| crystal | space group | functional | bulk modulus [GPa] |
|---|---|---|---|
| In4Pd4BiSb3 | P-43m | DFT (PBEsol) | 92 |
| V2AuCu | P4/mmm | DFT (PBEsol) | 199 |
| NaLi2LaBi2 | P-3m1 | PET-OMat-S (machine-learned potential) | 33 |
| PtZn2Si | P63/mmc | PET-OMat-S (machine-learned potential) | 128 |